Relaxed structures from a DFT study of Ti substituting for Ni at the coincidence interface of NiAl(110) with Si-terminated 3C-SiC(111)

They can include metastable forms and reference structures, such as a clean host or a free molecule. Learned potentials proposed many of the starting structures, and made any amorphous part.

A periodic cell (Al60C56Ni59Si56Ti), relaxed in r2SCAN with the first 48 atoms held:
232
Lattice="0 8.0993 0 -14.3177 0 0 -0.8607 0.5559 22.5271" pbc="T T T"
Ni -14.124 4.299 0.047
Ni -2.781 4.528 0.047
Al -9.763 6.338 0.011
Al -7.002 6.496 0.005
Ni -11.021 0.296 0.065
Ni -5.818 0.423 0.099
Ni -11.247 4.211 0.06
Ni -5.642 4.622 0.052
Ni -8.423 0.362 0.175
Si -0.983 2.911 19.941
Si -4.018 3.498 19.939
Si -2.995 0.574 19.981
Si -6.059 1.154 20.046
Si -12.248 2.318 19.992
Si -7.07 4.089 19.998
Si -10.185 4.643 19.998
Si -13.252 5.197 19.985
Si -1.98 5.768 19.963
Si -5.034 6.35 19.972
Si -8.126 6.944 19.963
Si -11.228 7.547 19.997
Si -14.271 8.115 19.969
Si -9.154 1.729 20.083
C -5.705 2.917 20.533
C -12.92 6.954 20.512
C -13.958 1.771 20.632
C -2.678 2.324 20.575
C -11.867 4.051 20.627
C -14.94 4.632 20.563
C -3.672 5.217 20.558
C -6.752 5.821 20.614
C -9.829 6.373 20.64
C -1.64 7.537 20.566
C -7.776 0.564 20.729
C -10.888 1.192 20.685
C -8.787 3.513 20.653
C -4.682 8.102 20.661
Ni -14.864 0.825 22.399
Ni -3.714 1.017 22.411
Al -13.605 2.851 22.443
Al -10.721 2.905 22.385
Al -2.242 3.004 22.447
Ni -9.293 4.966 22.406
Al -13.447 6.874 22.447
Al -7.948 3.015 22.503
Al -5.167 3.062 22.468
Al -2.092 6.977 22.46
Al -5.022 7.127 22.519
Al -1.269 0.378 1.841
Al -12.683 0.331 1.908
Al -4.165 0.422 1.941
Ni -14.171 2.37 1.931
Ni -2.768 2.426 1.884
Ni -5.633 2.451 1.938
Ni -14.099 6.423 1.868
Ni -11.234 6.397 1.929
Ni -2.684 6.469 1.936
Ni -11.265 2.329 1.974
Ni -8.46 2.385 1.972
Al -12.694 4.376 1.979
Al -9.831 4.388 1.987
Al -7.035 4.442 1.99
Al -1.275 4.421 1.96
Al -4.165 4.463 1.992
Ni -8.411 6.458 2.027
Ni -5.585 6.504 2.022
Al -9.838 0.348 2.091
Al -7.025 0.402 2.103
Ni -14.149 0.387 3.888
Ni -2.677 0.361 3.903
Al -1.229 6.459 3.949
Ni -11.305 0.391 4.018
Ni -5.542 0.362 4.009
Al -12.727 2.391 3.986
Al -9.843 2.403 4.034
Al -6.983 2.414 4.039
Al -4.134 2.407 3.988
Al -1.282 2.395 3.961
Ni -14.139 4.421 3.971
Ni -11.287 4.404 3.994
Ni -8.422 4.429 4.003
Ni -2.683 4.44 3.99
Ni -5.568 4.451 3.988
Al -12.705 6.448 3.978
Al -9.867 6.437 4.038
Al -6.995 6.449 4.049
Al -4.107 6.461 3.989
Ni -8.419 0.375 4.094
Al -12.744 0.384 6.009
Al -9.859 0.382 6.038
Al -6.94 0.382 6.043
Al -4.082 0.379 5.974
Al -1.237 0.381 5.953
Ni -14.155 2.413 6.016
Ni -11.288 2.402 6.032
Ni -2.691 2.423 6.036
Al -12.715 4.437 6.028
Al -9.841 4.433 6.034
Al -6.978 4.414 6.042
Al -4.128 4.417 5.989
Al -1.233 4.427 5.989
Ni -14.133 6.446 6.018
Ni -5.532 6.448 6.026
Ni -2.656 6.437 6.002
Ni -8.393 2.38 6.078
Ni -5.519 2.387 6.083
Ni -11.301 6.467 6.063
Ni -8.413 6.471 6.062
Ni -5.463 0.333 8.024
Ni -2.656 0.316 7.951
Ni -8.366 0.391 8.012
Ni -11.269 0.457 8.011
Al -12.74 2.446 8.023
Al -1.291 2.399 8.031
Ni -11.268 4.426 8.048
Ni -5.507 4.417 8.049
Ni -2.684 4.453 7.95
Al -4.065 6.431 8.021
Al -1.215 6.462 8.04
Ni -14.169 0.416 8.084
Al -9.821 2.434 8.074
Al -6.928 2.4 8.132
Al -4.068 2.374 8.143
Ni -8.4 4.437 8.085
Ni -14.175 4.451 8.097
Al -6.945 6.445 8.052
Al -12.713 6.482 8.082
Al -9.848 6.478 8.071
Al -4.062 0.32 10.028
Al -9.789 0.426 10.022
Al -6.919 0.355 10.035
Al -12.646 0.525 9.987
Al -1.333 0.458 10.043
Ni -11.346 2.454 10.039
Al -1.398 4.305 9.995
Al -12.631 4.424 10.044
Al -4.106 4.392 10.015
Al -6.965 4.467 10.045
Ni -5.424 6.425 10.022
Ni -8.363 6.564 10.044
Ni -8.452 2.366 10.132
Ni -14.247 2.482 10.06
Al -9.828 4.511 10.055
Ni -2.557 6.363 10.071
Ni -11.266 6.661 10.11
Ni -5.5 2.299 10.273
Ti -14.04 6.501 10.559
Ni -2.779 2.322 10.881
Si -12.198 2.269 12.315
Si -5.153 6.343 12.326
Si -6.111 1.158 12.43
Si -9.151 1.718 12.374
Si -0.987 2.867 12.383
Si -2.083 5.812 12.355
Si -8.191 6.884 12.357
Si -11.235 7.411 12.354
Si -3.075 0.553 12.501
Si -4.129 3.439 12.487
Si -7.174 4.006 12.486
Si -10.198 4.6 12.486
Si -13.263 5.092 12.519
Si -14.369 8.114 12.478
C -7.815 0.54 13.042
C -10.875 1.087 13.001
C -13.932 1.73 13.032
C -0.698 4.613 13.036
C -3.763 5.202 13.029
C -12.982 6.893 13.005
C -2.712 2.308 13.074
C -5.801 2.873 13.127
C -8.857 3.429 13.121
C -11.893 3.984 13.091
C -6.819 5.764 13.072
C -9.873 6.335 13.105
C -1.72 7.516 13.117
C -4.773 8.072 13.058
Si -7.817 0.554 14.945
Si -10.879 1.119 14.92
Si -13.95 1.723 14.94
Si -0.68 4.612 14.945
Si -3.746 5.198 14.936
Si -12.955 6.911 14.941
Si -2.711 2.304 14.969
Si -5.787 2.872 15.004
Si -8.845 3.44 14.995
Si -11.904 4.011 14.978
Si -6.805 5.77 14.953
Si -9.862 6.348 14.969
Si -1.701 7.505 14.986
Si -4.763 8.077 14.954
C -12.586 0.557 15.546
C -1.338 1.155 15.563
C -4.408 1.719 15.582
C -7.48 2.288 15.618
C -10.545 2.856 15.6
C -13.618 3.46 15.564
C -2.372 4.048 15.554
C -5.434 4.625 15.58
C -8.499 5.193 15.596
C -11.573 5.772 15.57
C -14.641 6.351 15.569
C -3.396 6.932 15.578
C -6.454 7.51 15.581
C -9.515 8.092 15.585
Si -2.355 4.056 17.445
Si -12.581 0.569 17.456
Si -1.335 1.158 17.455
Si -4.401 1.726 17.478
Si -7.464 2.3 17.514
Si -10.532 2.875 17.499
Si -13.608 3.469 17.458
Si -5.419 4.629 17.467
Si -8.484 5.196 17.478
Si -11.559 5.777 17.472
Si -14.62 6.358 17.466
Si -3.376 6.939 17.466
Si -6.438 7.521 17.471
Si -9.509 8.105 17.48
C -3.03 0.582 18.084
C -6.098 1.145 18.128
C -12.244 2.31 18.096
C -0.99 2.9 18.058
C -4.044 3.477 18.052
C -7.116 4.056 18.1
C -10.184 4.626 18.1
C -13.25 5.2 18.076
C -2.001 5.793 18.063
C -5.073 6.376 18.085
C -8.141 6.95 18.091
C -11.202 7.528 18.096
C -14.283 8.116 18.068
C -9.165 1.731 18.162

A periodic cell (Al60C56Ni59Si56Ti), relaxed in r2SCAN with the first 48 atoms held:
232
Lattice="0 8.0993 0 -14.3177 0 0 -0.8607 0.5559 22.5271" pbc="T T T"
Ni -14.124 4.299 0.047
Ni -2.781 4.528 0.047
Al -9.763 6.338 0.011
Al -7.002 6.496 0.005
Ni -11.021 0.296 0.065
Ni -5.818 0.423 0.099
Ni -11.247 4.211 0.06
Ni -5.642 4.622 0.052
Ni -8.423 0.362 0.175
Si -0.983 2.911 19.941
Si -4.018 3.498 19.939
Si -2.995 0.574 19.981
Si -6.059 1.154 20.046
Si -12.248 2.318 19.992
Si -7.07 4.089 19.998
Si -10.185 4.643 19.998
Si -13.252 5.197 19.985
Si -1.98 5.768 19.963
Si -5.034 6.35 19.972
Si -8.126 6.944 19.963
Si -11.228 7.547 19.997
Si -14.271 8.115 19.969
Si -9.154 1.729 20.083
C -5.705 2.917 20.533
C -12.92 6.954 20.512
C -13.958 1.771 20.632
C -2.678 2.324 20.575
C -11.867 4.051 20.627
C -14.94 4.632 20.563
C -3.672 5.217 20.558
C -6.752 5.821 20.614
C -9.829 6.373 20.64
C -1.64 7.537 20.566
C -7.776 0.564 20.729
C -10.888 1.192 20.685
C -8.787 3.513 20.653
C -4.682 8.102 20.661
Ni -14.864 0.825 22.399
Ni -3.714 1.017 22.411
Al -13.605 2.851 22.443
Al -10.721 2.905 22.385
Al -2.242 3.004 22.447
Ni -9.293 4.966 22.406
Al -13.447 6.874 22.447
Al -7.948 3.015 22.503
Al -5.167 3.062 22.468
Al -2.092 6.977 22.46
Al -5.022 7.127 22.519
Al -1.265 0.357 1.841
Al -12.68 0.308 1.908
Al -4.164 0.4 1.942
Ni -14.168 2.349 1.924
Ni -5.637 2.426 1.937
Ni -2.766 2.408 1.884
Ni -14.095 6.403 1.865
Ni -11.233 6.369 1.934
Ni -2.682 6.448 1.936
Ni -11.257 2.306 1.975
Ni -8.458 2.361 1.978
Al -12.693 4.351 1.978
Al -9.828 4.362 1.985
Al -7.035 4.419 1.992
Al -4.169 4.439 1.985
Al -1.267 4.4 1.958
Ni -8.412 6.432 2.03
Ni -5.585 6.484 2.024
Al -9.835 0.32 2.094
Al -7.027 0.372 2.11
Ni -14.138 0.341 3.888
Ni -2.671 0.305 3.9
Al -1.281 2.338 3.948
Al -1.215 6.405 3.945
Ni -11.301 0.334 4.019
Ni -5.54 0.307 4.018
Al -12.714 2.336 3.982
Al -9.848 2.345 4.047
Al -6.984 2.357 4.037
Al -4.127 2.35 3.984
Ni -14.125 4.355 3.976
Ni -11.278 4.357 3.994
Ni -8.431 4.373 4.006
Ni -5.562 4.392 3.982
Ni -2.686 4.389 3.97
Al -12.704 6.395 3.985
Al -4.105 6.407 3.985
Ni -8.427 0.317 4.113
Al -9.866 6.384 4.053
Al -6.996 6.392 4.054
Al -1.227 0.292 5.941
Al -12.729 0.292 6.018
Al -4.065 0.294 5.972
Ni -14.154 2.327 5.993
Ni -2.674 2.327 6.038
Al -12.698 4.349 6.027
Al -6.963 4.332 6.026
Al -4.115 4.331 5.982
Al -1.241 4.339 5.953
Ni -14.122 6.346 6.037
Ni -2.644 6.348 5.985
Ni -5.519 6.368 6.024
Al -9.873 0.294 6.07
Al -6.942 0.292 6.052
Ni -11.295 2.325 6.054
Ni -8.393 2.29 6.07
Ni -5.509 2.294 6.064
Al -9.849 4.343 6.061
Ni -11.303 6.376 6.089
Ni -8.416 6.381 6.083
Ni -2.65 4.356 7.939
Ni -2.625 8.285 7.947
Ni -5.435 0.236 8.009
Ni -14.163 0.324 8.029
Ni -8.366 0.289 8.042
Al -12.763 2.308 8.03
Ni -14.198 4.298 7.981
Ni -8.348 4.283 8.046
Ni -5.49 4.31 8.041
Al -4.052 6.324 8.007
Ni -11.294 0.292 8.107
Al -9.85 2.303 8.064
Al -6.897 2.283 8.105
Al -4.046 2.274 8.12
Al -1.299 2.284 8.058
Ni -11.309 4.334 8.139
Al -9.838 6.344 8.085
Al -6.933 6.338 8.053
Al -1.188 6.35 8.054
Al -12.72 6.367 8.137
Al -1.278 0.273 10.028
Al -9.786 0.374 10.043
Al -9.694 4.175 10.025
Al -12.863 4.3 9.999
Al -6.905 4.348 10.038
Al -4.06 4.298 9.992
Al -1.32 4.288 9.999
Ni -5.418 6.342 10.012
Ni -2.574 6.267 10.047
Al -6.861 8.34 10.024
Al -4.013 8.323 10.015
Al -12.721 0.299 10.066
Ni -8.384 2.221 10.079
Ni -14.288 2.342 10.091
Ni -11.482 2.343 10.07
Ni -8.355 6.469 10.06
Ni -5.45 2.187 10.21
Ni -14.092 6.413 10.306
Ti -11.026 6.238 10.6
Ni -2.731 2.248 10.842
Si -12.237 2.327 12.337
Si -2.085 5.797 12.321
Si -5.154 6.351 12.318
Si -8.203 6.903 12.343
Si -6.107 1.173 12.399
Si -9.147 1.759 12.364
Si -0.962 2.866 12.376
Si -13.304 5.262 12.43
Si -14.308 8.025 12.427
Si -3.052 0.549 12.483
Si -4.121 3.435 12.466
Si -7.161 4.055 12.473
Si -10.25 4.598 12.513
Si -11.291 7.645 12.572
C -7.825 0.561 13.026
C -13.935 1.702 13.019
C -0.69 4.633 13.01
C -3.77 5.201 13.018
C -9.93 6.384 13.036
C -4.765 8.084 13.04
C -10.861 1.24 13.098
C -2.699 2.312 13.051
C -5.805 2.888 13.108
C -8.858 3.482 13.097
C -11.957 4.052 13.084
C -6.83 5.8 13.076
C -1.696 7.501 13.07
C -12.942 6.958 13.163
Si -7.821 0.571 14.934
Si -13.952 1.725 14.932
Si -0.676 4.626 14.923
Si -3.747 5.205 14.921
Si -6.807 5.797 14.949
Si -4.758 8.089 14.938
Si -10.879 1.188 14.982
Si -2.706 2.312 14.953
Si -5.788 2.888 14.986
Si -8.851 3.473 14.989
Si -11.93 4.045 14.978
Si -9.892 6.371 14.964
Si -12.938 6.941 15.021
Si -1.69 7.508 14.956
C -2.37 4.058 15.541
C -12.58 0.595 15.59
C -1.34 1.158 15.552
C -4.408 1.732 15.569
C -7.488 2.31 15.6
C -10.547 2.912 15.621
C -13.628 3.469 15.559
C -5.44 4.64 15.572
C -8.511 5.227 15.577
C -11.568 5.786 15.605
C -14.642 6.36 15.58
C -3.391 6.941 15.559
C -6.454 7.533 15.575
C -9.521 8.112 15.578
Si -1.337 1.162 17.447
Si -2.356 4.063 17.436
Si -12.583 0.59 17.478
Si -4.4 1.735 17.469
Si -7.467 2.313 17.505
Si -10.532 2.9 17.512
Si -13.613 3.478 17.455
Si -5.419 4.639 17.46
Si -8.488 5.214 17.474
Si -11.555 5.785 17.492
Si -14.627 6.364 17.47
Si -3.374 6.946 17.454
Si -6.436 7.534 17.467
Si -9.509 8.113 17.482
C -4.045 3.485 18.048
C -3.032 0.588 18.079
C -6.099 1.157 18.122
C -12.243 2.329 18.106
C -0.993 2.904 18.054
C -7.12 4.067 18.092
C -10.178 4.641 18.114
C -13.252 5.207 18.078
C -2.005 5.798 18.063
C -5.072 6.385 18.08
C -8.139 6.962 18.089
C -11.201 7.539 18.103
C -14.285 8.123 18.073
C -9.166 1.742 18.157

A periodic cell (Al60C56Ni59Si56Ti), relaxed in r2SCAN with the first 48 atoms held:
232
Lattice="0 8.0993 0 -14.3177 0 0 -0.8607 0.5559 22.5271" pbc="T T T"
Ni -14.124 4.299 0.047
Ni -2.781 4.528 0.047
Al -9.763 6.338 0.011
Al -7.002 6.496 0.005
Ni -11.021 0.296 0.065
Ni -5.818 0.423 0.099
Ni -11.247 4.211 0.06
Ni -5.642 4.622 0.052
Ni -8.423 0.362 0.175
Si -0.983 2.911 19.941
Si -4.018 3.498 19.939
Si -2.995 0.574 19.981
Si -6.059 1.154 20.046
Si -12.248 2.318 19.992
Si -7.07 4.089 19.998
Si -10.185 4.643 19.998
Si -13.252 5.197 19.985
Si -1.98 5.768 19.963
Si -5.034 6.35 19.972
Si -8.126 6.944 19.963
Si -11.228 7.547 19.997
Si -14.271 8.115 19.969
Si -9.154 1.729 20.083
C -5.705 2.917 20.533
C -12.92 6.954 20.512
C -13.958 1.771 20.632
C -2.678 2.324 20.575
C -11.867 4.051 20.627
C -14.94 4.632 20.563
C -3.672 5.217 20.558
C -6.752 5.821 20.614
C -9.829 6.373 20.64
C -1.64 7.537 20.566
C -7.776 0.564 20.729
C -10.888 1.192 20.685
C -8.787 3.513 20.653
C -4.682 8.102 20.661
Ni -14.864 0.825 22.399
Ni -3.714 1.017 22.411
Al -13.605 2.851 22.443
Al -10.721 2.905 22.385
Al -2.242 3.004 22.447
Ni -9.293 4.966 22.406
Al -13.447 6.874 22.447
Al -7.948 3.015 22.503
Al -5.167 3.062 22.468
Al -2.092 6.977 22.46
Al -5.022 7.127 22.519
Al -1.289 0.369 1.822
Al -12.684 0.321 1.89
Al -4.192 0.416 1.933
Ni -14.184 2.359 1.92
Ni -5.648 2.447 1.936
Ni -2.78 2.417 1.885
Ni -14.107 6.418 1.858
Ni -11.242 6.388 1.929
Ni -2.702 6.46 1.929
Ni -11.27 2.321 1.966
Ni -8.467 2.381 1.97
Al -12.708 4.367 1.985
Al -9.841 4.379 1.99
Al -7.046 4.434 1.995
Al -1.281 4.413 1.963
Al -4.18 4.452 1.991
Ni -8.418 6.446 2.026
Ni -5.601 6.495 2.024
Al -9.835 0.339 2.08
Al -7.037 0.393 2.107
Ni -14.173 0.364 3.816
Ni -2.719 0.337 3.86
Al -1.309 2.378 3.947
Al -1.254 6.423 3.937
Ni -5.573 0.337 4.021
Ni -11.304 0.366 3.975
Al -12.748 2.373 3.97
Al -9.864 2.381 4.035
Al -7.007 2.393 4.044
Al -4.157 2.381 3.995
Ni -14.164 4.39 4.016
Ni -11.299 4.378 4
Ni -8.447 4.405 4.017
Ni -5.589 4.426 3.999
Ni -2.719 4.41 3.983
Al -12.73 6.415 3.968
Al -9.886 6.413 4.041
Al -4.132 6.437 3.99
Ni -8.442 0.35 4.102
Al -7.02 6.424 4.058
Al -1.324 0.337 5.817
Al -12.731 0.345 5.876
Al -4.116 0.348 5.985
Al -9.9 0.356 6.049
Ni -14.199 2.349 6.049
Ni -11.322 2.378 6.026
Al -12.74 4.405 6.02
Al -4.166 4.379 5.998
Al -1.285 4.386 5.982
Ni -5.561 6.42 6.031
Ni -2.701 6.396 6.001
Al -6.983 0.351 6.06
Ni -8.434 2.35 6.081
Ni -5.557 2.346 6.081
Ni -2.713 2.382 6.065
Al -9.874 4.404 6.053
Al -7.013 4.386 6.055
Ni -14.172 6.422 6.063
Ni -11.327 6.432 6.07
Ni -8.459 6.446 6.077
Ni -5.493 0.302 8.028
Ni -2.622 0.271 7.966
Ti -14.222 0.394 8.007
Ni -11.405 0.418 8.011
Ni -8.443 0.364 8.029
Ni -14.228 4.364 8.033
Ni -2.756 4.426 7.974
Al -4.116 6.409 8.022
Al -4.147 2.344 8.137
Al -9.881 2.395 8.08
Al -6.979 2.367 8.136
Al -12.723 2.501 8.055
Ni -11.302 4.426 8.097
Ni -8.439 4.405 8.105
Ni -5.558 4.391 8.07
Al -1.3 6.313 8.069
Al -12.716 6.371 8.122
Al -6.99 6.421 8.064
Al -9.888 6.457 8.103
Al -1.443 2.455 8.152
Al -6.973 0.327 10.048
Al -4.109 0.311 10.033
Al -9.871 0.385 10.04
Al -4.126 4.361 10.028
Ni -5.455 6.407 10.03
Al -12.67 0.443 10.128
Al -1.395 0.409 10.148
Ni -8.527 2.308 10.114
Ni -11.432 2.448 10.068
Ni -14.307 2.463 10.053
Al -7.005 4.431 10.062
Al -1.327 4.406 10.072
Al -12.793 4.47 10.056
Al -9.878 4.457 10.073
Ni -2.645 6.341 10.081
Ni -8.388 6.532 10.07
Ni -11.298 6.58 10.194
Ni -5.548 2.259 10.273
Ni -14.126 6.624 10.263
Ni -2.802 2.327 10.89
Si -12.181 2.288 12.333
Si -5.129 6.342 12.337
Si -6.084 1.166 12.433
Si -9.133 1.733 12.39
Si -0.932 2.864 12.375
Si -13.291 5.236 12.445
Si -2.069 5.79 12.355
Si -8.164 6.892 12.381
Si -11.203 7.442 12.432
Si -3.024 0.552 12.501
Si -4.103 3.443 12.507
Si -7.15 4.027 12.5
Si -10.2 4.626 12.496
Si -14.265 7.985 12.456
C -7.787 0.553 13.048
C -10.84 1.121 13.038
C -13.906 1.68 13
C -0.676 4.622 13.03
C -3.749 5.202 13.044
C -4.734 8.078 13.047
C -2.673 2.311 13.067
C -5.779 2.88 13.131
C -8.84 3.452 13.121
C -11.918 4.035 13.058
C -6.792 5.778 13.089
C -9.837 6.35 13.13
C -12.892 6.919 13.147
C -1.669 7.494 13.085
Si -10.854 1.139 14.943
Si -13.925 1.71 14.925
Si -0.656 4.617 14.932
Si -3.727 5.2 14.943
Si -7.795 0.563 14.952
Si -2.685 2.308 14.966
Si -5.768 2.878 15.009
Si -8.829 3.454 14.998
Si -11.9 4.034 14.958
Si -6.782 5.779 14.965
Si -9.837 6.355 14.993
Si -12.9 6.924 15.003
Si -1.664 7.5 14.971
Si -4.735 8.082 14.951
C -12.558 0.577 15.581
C -1.317 1.152 15.554
C -4.386 1.724 15.58
C -7.464 2.298 15.62
C -10.532 2.879 15.599
C -13.604 3.457 15.551
C -2.35 4.052 15.554
C -5.415 4.629 15.589
C -8.474 5.201 15.607
C -11.537 5.77 15.607
C -14.613 6.352 15.58
C -3.368 6.936 15.57
C -6.429 7.52 15.583
C -9.492 8.103 15.599
Si -1.321 1.157 17.45
Si -13.597 3.47 17.45
Si -2.342 4.058 17.443
Si -12.567 0.581 17.47
Si -4.387 1.729 17.477
Si -7.453 2.305 17.516
Si -10.523 2.886 17.499
Si -5.406 4.631 17.471
Si -8.47 5.2 17.485
Si -11.541 5.775 17.488
Si -14.609 6.358 17.469
Si -3.36 6.942 17.462
Si -6.423 7.526 17.473
Si -9.496 8.11 17.488
C -3.019 0.584 18.083
C -6.087 1.15 18.129
C -12.233 2.319 18.104
C -0.98 2.899 18.056
C -4.032 3.479 18.054
C -7.104 4.059 18.105
C -10.168 4.629 18.113
C -13.24 5.199 18.079
C -1.991 5.795 18.066
C -5.059 6.379 18.085
C -8.128 6.955 18.095
C -11.19 7.531 18.105
C -14.272 8.118 18.073
C -9.156 1.738 18.164

A periodic cell (Al60C56Ni59Si56Ti, net moment 0.9 μB), relaxed in r2SCAN with the first 48 atoms held:
232
Lattice="0 8.0993 0 -14.3177 0 0 -0.8607 0.5559 22.5271" pbc="T T T"
Ni -14.124 4.299 0.047
Ni -2.781 4.528 0.047
Al -9.763 6.338 0.011
Al -7.002 6.496 0.005
Ni -11.021 0.296 0.065
Ni -5.818 0.423 0.099
Ni -11.247 4.211 0.06
Ni -5.642 4.622 0.052
Ni -8.423 0.362 0.175
Si -0.983 2.911 19.941
Si -4.018 3.498 19.939
Si -2.995 0.574 19.981
Si -6.059 1.154 20.046
Si -12.248 2.318 19.992
Si -7.07 4.089 19.998
Si -10.185 4.643 19.998
Si -13.252 5.197 19.985
Si -1.98 5.768 19.963
Si -5.034 6.35 19.972
Si -8.126 6.944 19.963
Si -11.228 7.547 19.997
Si -14.271 8.115 19.969
Si -9.154 1.729 20.083
C -5.705 2.917 20.533
C -12.92 6.954 20.512
C -13.958 1.771 20.632
C -2.678 2.324 20.575
C -11.867 4.051 20.627
C -14.94 4.632 20.563
C -3.672 5.217 20.558
C -6.752 5.821 20.614
C -9.829 6.373 20.64
C -1.64 7.537 20.566
C -7.776 0.564 20.729
C -10.888 1.192 20.685
C -8.787 3.513 20.653
C -4.682 8.102 20.661
Ni -14.864 0.825 22.399
Ni -3.714 1.017 22.411
Al -13.605 2.851 22.443
Al -10.721 2.905 22.385
Al -2.242 3.004 22.447
Ni -9.293 4.966 22.406
Al -13.447 6.874 22.447
Al -7.948 3.015 22.503
Al -5.167 3.062 22.468
Al -2.092 6.977 22.46
Al -5.022 7.127 22.519
Al -1.287 0.386 1.843
Al -12.699 0.342 1.908
Al -4.187 0.433 1.945
Ni -14.192 2.382 1.93
Ni -2.785 2.434 1.89
Ni -5.647 2.467 1.944
Ni -14.113 6.431 1.861
Ni -11.241 6.41 1.931
Ni -2.707 6.479 1.937
Ni -11.277 2.34 1.971
Ni -8.468 2.4 1.973
Al -12.707 4.391 1.973
Al -9.838 4.401 1.989
Al -1.295 4.436 1.96
Al -7.049 4.457 1.997
Al -4.183 4.477 1.995
Ni -8.419 6.473 2.036
Ni -5.606 6.517 2.03
Al -9.845 0.366 2.093
Al -7.038 0.418 2.113
Ni -14.187 0.429 3.888
Ni -2.725 0.394 3.908
Al -1.262 6.494 3.941
Ni -11.327 0.426 4.009
Ni -5.572 0.399 4.034
Al -12.752 2.424 3.971
Al -9.867 2.437 4.037
Al -4.166 2.438 4.009
Al -1.329 2.429 3.956
Ni -14.172 4.444 3.96
Ni -11.307 4.439 3.981
Ni -8.441 4.464 4.016
Ni -5.596 4.469 4.002
Ni -2.738 4.476 3.996
Al -12.737 6.482 3.966
Al -9.891 6.473 4.041
Al -4.151 6.495 4.008
Ni -8.442 0.409 4.114
Al -7.013 2.445 4.059
Al -7.017 6.483 4.076
Al -1.297 0.439 5.941
Al -12.791 0.436 5.975
Al -9.912 0.439 6.046
Al -4.132 0.438 6.022
Ni -14.208 2.475 5.983
Ni -11.342 2.456 6.022
Al -12.752 4.492 5.99
Al -9.903 4.484 6.029
Al -4.172 4.475 6.031
Al -1.285 4.485 5.959
Ni -14.18 6.5 6.006
Ni -2.697 6.5 5.992
Al -6.982 0.437 6.082
Ni -8.443 2.436 6.104
Ni -5.561 2.449 6.117
Ni -2.737 2.488 6.071
Al -7.017 4.471 6.075
Ni -11.349 6.531 6.054
Ni -8.469 6.525 6.081
Ni -5.572 6.498 6.082
Ni -8.468 0.434 8.041
Ni -2.67 0.377 7.983
Ni -14.216 0.516 7.977
Ni -11.384 0.499 8.001
Al -12.81 2.497 8.012
Ni -14.216 4.479 7.98
Ni -2.669 4.54 7.954
Al -4.098 6.512 8.036
Al -1.228 6.531 8.05
Ni -5.533 0.454 8.129
Al -9.93 2.485 8.076
Al -7.029 2.475 8.143
Al -1.345 2.472 8.074
Ni -11.376 4.502 8.052
Ni -8.527 4.52 8.062
Ni -5.557 4.469 8.147
Al -12.794 6.55 8.086
Al -9.951 6.544 8.081
Al -7.007 6.528 8.069
Al -4.097 2.458 8.185
Al -1.265 0.433 10.013
Al -12.8 0.495 10.003
Ni -11.494 2.482 10.041
Al -12.799 4.546 10.007
Al -9.971 4.543 10.047
Al -1.265 4.503 10.011
Al -3.994 4.562 10.037
Al -7.174 4.652 10.024
Ni -5.454 6.472 10.047
Ni -8.479 6.635 10.045
Al -7.032 0.397 10.101
Al -4.068 0.365 10.054
Al -9.958 0.476 10.05
Ni -8.571 2.374 10.126
Ni -14.299 2.531 10.065
Ni -2.567 6.453 10.082
Ni -11.365 6.673 10.145
Ni -14.124 6.6 10.325
Ni -2.702 2.388 10.598
Ti -5.665 2.629 10.597
Si -12.186 2.281 12.324
Si -5.101 6.315 12.344
Si -9.123 1.707 12.388
Si -0.935 2.843 12.359
Si -13.282 5.222 12.435
Si -2.038 5.797 12.355
Si -8.18 6.854 12.369
Si -11.199 7.425 12.407
Si -14.254 7.991 12.421
Si -3.019 0.557 12.458
Si -6.112 1.012 12.504
Si -3.991 3.447 12.46
Si -7.145 4.002 12.469
Si -10.196 4.597 12.488
C -10.839 1.106 13.021
C -13.898 1.676 12.999
C -5.736 2.818 12.98
C -0.666 4.607 13.019
C -3.714 5.192 13.048
C -7.815 0.499 13.084
C -2.642 2.29 13.08
C -8.822 3.428 13.106
C -11.911 4.019 13.055
C -6.782 5.742 13.067
C -9.841 6.321 13.122
C -12.887 6.911 13.128
C -1.658 7.503 13.071
C -4.709 8.031 13.083
Si -10.854 1.124 14.934
Si -13.918 1.702 14.919
Si -5.746 2.849 14.944
Si -0.646 4.604 14.925
Si -3.705 5.186 14.939
Si -7.804 0.531 14.968
Si -2.665 2.293 14.968
Si -8.82 3.438 14.986
Si -11.894 4.022 14.953
Si -6.778 5.755 14.951
Si -9.837 6.337 14.986
Si -12.895 6.914 14.988
Si -1.654 7.494 14.959
Si -4.718 8.052 14.966
C -12.553 0.565 15.576
C -1.305 1.139 15.56
C -4.379 1.709 15.56
C -7.443 2.281 15.586
C -10.522 2.865 15.59
C -13.596 3.447 15.55
C -2.338 4.039 15.557
C -5.407 4.599 15.55
C -8.468 5.184 15.599
C -11.534 5.759 15.602
C -14.606 6.341 15.571
C -3.352 6.918 15.578
C -6.424 7.494 15.583
C -9.497 8.084 15.604
Si -1.315 1.149 17.45
Si -13.592 3.463 17.448
Si -2.334 4.05 17.443
Si -12.564 0.573 17.467
Si -4.385 1.723 17.468
Si -7.441 2.297 17.501
Si -10.517 2.878 17.493
Si -5.402 4.614 17.454
Si -8.467 5.19 17.481
Si -11.539 5.768 17.485
Si -14.604 6.351 17.464
Si -3.351 6.931 17.464
Si -6.42 7.511 17.472
Si -9.497 8.1 17.489
C -4.029 3.472 18.049
C -3.018 0.578 18.079
C -6.082 1.139 18.122
C -12.228 2.313 18.101
C -0.975 2.892 18.057
C -7.099 4.05 18.096
C -10.165 4.622 18.109
C -13.236 5.193 18.078
C -1.984 5.787 18.068
C -5.055 6.364 18.078
C -8.126 6.946 18.094
C -11.189 7.524 18.106
C -14.268 8.11 18.073
C -9.148 1.731 18.154
